Simulation summary

At the DD-r2SCAN level, Bi on the Hf site in monoclinic hafnia (total spin moment of 1 μB in the 0 charge state and 0 μB in the -1 charge state) (remark: one charge is never the lowest (negative U)) shows a total mass-weighted distortion ΔQ (0/-1) of 1.47 amu^½ Å and a largest single-atom relaxation between charge states 0 and -1 of 0.13 Å.
At the HISS level, Ti on Si's site next to a vacancy of C in 4H-SiC (space group P63mc) (on the hexagonal site of C and the quasi-cubic site of Si, net spin 0 μB at charge 0 and 1 μB at charge -1) (remark: the spin is unsure) shows a total mass-weighted distortion ΔQ (0/-1) of 1.32 amu^½ Å and a largest single-atom relaxation between charge states 0 and -1 of 0.11 Å.
According to HISS, Hf on Si's site in beta-Si3N4 (space group P63/m) (net spin 0 μB at charge 0 and 1 μB at charge -1) has a total mass-weighted distortion ΔQ (0/-1) of 2.44 amu^½ Å and a largest single-atom relaxation between charge states 0 and -1 of 0.15 Å.
At the DFT-HSE06 level, interstitial N in alpha-quartz SiO2 (space group P3221) (net spin 1 μB at charge -2 and 0 μB at charge -3, in a metastable form at charge -3) (remark: one charge is never the lowest (negative U); an unsure charge correction) shows a total mass-weighted distortion ΔQ (-2/-3) of 9.74 amu^½ Å and a largest single-atom relaxation between charge states -2 and -3 of 0.67 Å.
At the DFT-r2SCAN level, Si on the N site in wurtzite gallium(III) nitride (space group P6_3mc) (overall spin moment 1 μB when the defect charge is +2, 2 μB when it is +1, metastable arrangement when it is +2) (remark: one charge is never the lowest (negative U); the same atoms are lower as another defect) shows a total mass-weighted distortion ΔQ (+2/+1) of 1.51 amu^½ Å and a largest single-atom relaxation between charge states +2 and +1 of 0.11 Å.
At the HISS level, Al on C's site in C (space group Fd-3m) (net spin 2 μB at charge +1 and 1 μB at charge 0) shows a total mass-weighted distortion ΔQ (+1/0) of 0.45 amu^½ Å and a largest single-atom relaxation between charge states +1 and 0 of 0.05 Å.
At the DD-r2SCAN level, Cd on the Al site in 2H-aluminum nitride (total spin moment of 1 μB in the 0 charge state and 0 μB in the -1 charge state) shows a total mass-weighted distortion ΔQ (0/-1) of 1.52 amu^½ Å and a largest single-atom relaxation between charge states 0 and -1 of 0.12 Å.
According to HISS, a substitutional Sc dopant in diamond cubic silicon (space group Fd-3m) (overall spin moment 0 μB when the defect charge is +1, 1 μB when it is 0, metastable arrangement when it is 0) (remark: it has rearranged away from the named sites) has a total mass-weighted distortion ΔQ (+1/0) of 1.08 amu^½ Å and a largest single-atom relaxation between charge states +1 and 0 of 0.10 Å.